Relaxed structures from a DFT study of Ge on Zr's site next to Si on Zr's site in ZrO2 (P21/c)

They can include metastable forms, forms that only their symmetry keeps from distorting, and reference structures, such as a clean host or a free molecule. Many lattices were held, and may come from another functional. Learned potentials proposed many of the starting structures, and made any amorphous part.

A supercell with the defect (1 Ge, 48 O, 1 Si and 22 Zr atoms, charge +1, net moment 1 μB), relaxed in r2SCAN:
72
Lattice="-6.0151 5.2249 5.2704 -6.0151 -5.2249 5.2704 3.43 0 10.5114" pbc="T T T"
O -3.462 0.839 3.432
Ge -1.989 -0.264 3.632
Zr -4.672 -2.793 4.168
Zr -4.675 2.372 4.166
O -2.778 -1.671 4.427
O -1.109 0.953 4.784
O -5.567 -1.164 5.275
O -5.777 3.904 5.456
O -0.453 -1.495 5.599
O -3.829 -3.513 5.97
O -3.904 1.706 6.024
Zr -2.147 -2.377 6.395
Zr -2.275 2.866 6.393
Zr -5.129 -4.909 6.702
Zr 0.045 0.133 6.742
Zr -5.11 0.23 6.746
O -3.383 -0.902 7.101
O -6.783 -3.067 7.319
O -1.5 1.343 7.664
O -6.666 1.45 7.792
O -1.074 -1.33 8.079
O -6.399 4.159 8.15
O -6.06 -1.15 8.191
O -4.425 -4.232 8.566
O -9.463 0.906 8.643
O 0.824 0.913 8.682
O -4.329 0.951 8.656
Zr -2.679 -0.227 8.984
Zr 2.538 -0.238 8.989
Zr -7.811 -0.189 9.062
Zr -5.591 -2.828 9.419
Zr -5.581 2.437 9.452
O -8.998 -1.702 9.744
O -3.842 3.542 9.731
O -3.893 -1.68 9.788
O -1.907 1.28 10.339
O -7.072 1.203 10.43
O -6.682 -1.361 10.711
O -1.542 -1.286 10.656
O -4.853 -3.555 11.257
O -4.681 1.6 11.298
O 0.296 1.814 11.394
Zr -3.107 -2.418 11.63
Zr -3.045 2.828 11.615
Zr -0.89 0.179 12.028
Zr -5.939 0.191 12.093
O -9.478 -0.869 12.354
O 0.879 -0.8 12.365
O -4.223 4.31 12.364
O -4.354 -1.067 12.543
O -2.384 -3.891 12.985
O -7.518 1.332 13.046
O -2.382 1.31 13.038
O -1.921 -1.345 13.222
O -7.145 -1.336 13.322
O -1.892 3.868 13.282
O -5.199 0.85 14.002
Zr -8.693 -0.187 14.261
Zr -3.434 -0.25 14.33
Zr -6.416 -2.847 14.617
Zr -6.4 2.384 14.693
O -4.711 3.529 15.02
O -4.565 -1.823 15.27
O -2.673 -4.056 15.536
O -8.013 1.271 15.655
O -2.862 1.305 15.671
O -7.491 -1.261 15.908
O -5.659 1.729 16.599
Si -4.513 -2.328 16.873
Zr -3.943 2.867 16.918
Zr -6.861 0.237 17.302
O -5.046 -0.974 17.63

A supercell with the defect (1 Ge, 48 O, 1 Si and 22 Zr atoms, charge +1, net moment 1 μB), relaxed in HSE06:
72
Lattice="-6.0151 5.2249 5.2704 -6.0151 -5.2249 5.2704 3.43 0 10.5114" pbc="T T T"
O -3.447 0.848 3.419
Ge -1.991 -0.274 3.636
Zr -4.67 -2.788 4.175
Zr -4.667 2.371 4.17
O -2.783 -1.658 4.451
O -1.092 0.938 4.765
O -5.565 -1.151 5.265
O -5.787 3.9 5.464
O -0.455 -1.507 5.613
O -3.817 -3.524 5.96
O -3.889 1.694 6.01
Zr -2.147 -2.377 6.401
Zr -2.279 2.874 6.404
Zr -5.111 -4.914 6.695
Zr 0.051 0.127 6.749
Zr -5.099 0.234 6.747
O -3.392 -0.917 7.121
O -6.782 -3.032 7.308
O -1.484 1.347 7.656
O -6.648 1.445 7.785
O -1.085 -1.329 8.087
O -6.414 4.152 8.147
O -6.086 -1.173 8.184
O -4.428 -4.223 8.551
O -9.453 0.925 8.629
O -4.312 0.968 8.64
O 0.83 0.922 8.673
Zr -2.689 -0.231 8.987
Zr 2.536 -0.241 8.991
Zr -7.824 -0.188 9.063
Zr -5.588 -2.835 9.433
Zr -5.571 2.428 9.458
O -9.013 -1.678 9.77
O -3.904 -1.671 9.804
O -3.851 3.559 9.751
O -1.897 1.278 10.336
O -7.059 1.195 10.422
O -6.693 -1.37 10.72
O -1.554 -1.285 10.665
O -4.845 -3.568 11.249
O -4.674 1.593 11.284
O 0.307 1.8 11.377
Zr -3.11 -2.411 11.632
Zr -3.049 2.832 11.616
Zr -0.885 0.178 12.035
Zr -5.933 0.194 12.097
O -9.483 -0.877 12.376
O 0.858 -0.83 12.384
O -4.23 4.297 12.384
O -4.354 -1.065 12.55
O -2.377 -3.887 12.979
O -7.508 1.33 13.043
O -2.367 1.312 13.035
O -1.932 -1.342 13.226
O -7.155 -1.336 13.336
O -1.905 3.868 13.293
O -5.188 0.868 13.982
Zr -8.698 -0.187 14.268
Zr -3.43 -0.245 14.326
Zr -6.417 -2.855 14.62
Zr -6.394 2.382 14.696
O -4.72 3.543 15.038
O -4.578 -1.801 15.279
O -2.646 -4.069 15.528
O -8.005 1.274 15.65
O -2.845 1.308 15.665
O -7.506 -1.26 15.921
O -5.65 1.71 16.579
Si -4.528 -2.317 16.874
Zr -3.947 2.867 16.917
Zr -6.866 0.245 17.305
O -5.08 -0.984 17.649

A supercell with the defect (1 Ge, 48 O, 1 Si and 22 Zr atoms, charge +1, net moment 1 μB), relaxed in PBEsol:
72
Lattice="-6.0151 5.2249 5.2704 -6.0151 -5.2249 5.2704 3.43 0 10.5114" pbc="T T T"
O -3.467 0.846 3.432
Ge -1.989 -0.265 3.641
Zr -4.67 -2.801 4.162
Zr -4.677 2.371 4.175
O -2.79 -1.673 4.443
O -1.098 0.963 4.799
O -5.585 -1.174 5.282
O -5.78 3.913 5.456
O -0.458 -1.484 5.595
O -3.832 -3.509 5.971
O -3.907 1.71 6.036
Zr -2.145 -2.37 6.4
Zr -2.278 2.878 6.397
Zr -5.136 -4.894 6.706
Zr 0.042 0.151 6.738
Zr -5.122 0.226 6.753
O -3.384 -0.897 7.103
O -6.758 -3.112 7.319
O -1.505 1.346 7.671
O -6.663 1.463 7.792
O -1.072 -1.333 8.078
O -6.398 4.155 8.144
O -6.05 -1.117 8.211
O -4.422 -4.234 8.574
O -9.455 0.905 8.637
O -4.338 0.938 8.667
O 0.824 0.912 8.672
Zr -2.667 -0.239 8.985
Zr 2.537 -0.244 8.983
Zr -7.797 -0.199 9.064
Zr -5.591 -2.818 9.409
Zr -5.591 2.438 9.459
O -3.842 3.53 9.725
O -8.999 -1.701 9.752
O -3.88 -1.69 9.781
O -1.91 1.275 10.344
O -7.073 1.208 10.435
O -6.682 -1.354 10.715
O -1.541 -1.286 10.656
O -4.855 -3.539 11.257
O -4.688 1.616 11.302
O 0.304 1.797 11.379
Zr -3.104 -2.413 11.628
Zr -3.044 2.835 11.616
Zr -0.894 0.183 12.031
Zr -5.941 0.2 12.094
O -9.479 -0.858 12.357
O 0.862 -0.817 12.372
O -4.224 4.32 12.354
O -4.341 -1.046 12.528
O -2.377 -3.89 12.983
O -2.379 1.314 13.041
O -7.517 1.333 13.05
O -1.922 -1.345 13.226
O -7.145 -1.336 13.323
O -1.896 3.867 13.283
O -5.195 0.85 14
Zr -3.429 -0.252 14.327
Zr -8.691 -0.192 14.261
Zr -6.423 -2.855 14.62
Zr -6.4 2.373 14.695
O -4.713 3.53 15.017
O -4.575 -1.824 15.249
O -2.676 -4.053 15.529
O -8.007 1.266 15.659
O -2.859 1.303 15.672
O -7.495 -1.264 15.908
O -5.651 1.723 16.593
Si -4.483 -2.343 16.864
Zr -3.94 2.876 16.916
Zr -6.856 0.239 17.303
O -5.035 -0.986 17.636

A supercell with the defect (1 Ge, 48 O, 1 Si and 22 Zr atoms, charge +1, net moment 1 μB), relaxed in RPBE:
72
Lattice="-6.0151 5.2249 5.2704 -6.0151 -5.2249 5.2704 3.43 0 10.5114" pbc="T T T"
O -3.484 0.831 3.448
Ge -1.984 -0.257 3.639
Zr -4.68 -2.803 4.162
Zr -4.68 2.374 4.167
O -2.783 -1.691 4.409
O -1.118 0.976 4.812
O -5.59 -1.185 5.294
O -5.768 3.913 5.449
O -0.458 -1.476 5.583
O -3.843 -3.504 5.983
O -3.918 1.722 6.046
Zr -2.15 -2.373 6.393
Zr -2.273 2.869 6.388
Zr -5.146 -4.899 6.708
Zr 0.039 0.148 6.737
Zr -5.124 0.227 6.745
O -3.376 -0.887 7.081
O -6.777 -3.12 7.339
O -1.518 1.342 7.671
O -6.678 1.464 7.793
O -1.062 -1.334 8.073
O -6.377 4.159 8.146
O -6.033 -1.12 8.204
O -4.425 -4.241 8.585
O -9.47 0.888 8.656
O -4.346 0.932 8.676
O 0.813 0.899 8.69
Zr -2.667 -0.235 8.981
Zr 2.536 -0.239 8.983
Zr -7.798 -0.196 9.059
Zr -5.592 -2.818 9.408
Zr -5.593 2.443 9.45
O -8.981 -1.723 9.719
O -3.836 3.52 9.704
O -3.874 -1.695 9.77
O -1.921 1.277 10.345
O -7.085 1.208 10.434
O -6.67 -1.352 10.71
O -1.527 -1.285 10.652
O -4.86 -3.535 11.269
O -4.692 1.617 11.318
O 0.292 1.819 11.401
Zr -3.103 -2.417 11.629
Zr -3.045 2.831 11.614
Zr -0.894 0.186 12.027
Zr -5.945 0.195 12.092
O -9.472 -0.853 12.333
O 0.898 -0.769 12.335
O -4.214 4.331 12.336
O -4.341 -1.048 12.522
O -2.389 -3.893 12.988
O -7.53 1.335 13.048
O -2.398 1.313 13.04
O -1.909 -1.347 13.225
O -7.135 -1.339 13.315
O -1.88 3.867 13.275
O -5.215 0.825 14.028
Zr -3.437 -0.253 14.33
Zr -8.693 -0.191 14.257
Zr -6.422 -2.849 14.619
Zr -6.402 2.377 14.693
O -4.701 3.51 14.992
O -4.561 -1.849 15.235
O -2.708 -4.043 15.543
O -8.02 1.264 15.66
O -2.875 1.3 15.673
O -7.481 -1.262 15.901
O -5.667 1.749 16.62
Si -4.475 -2.343 16.859
Zr -3.941 2.876 16.916
Zr -6.853 0.233 17.299
O -5.003 -0.959 17.601
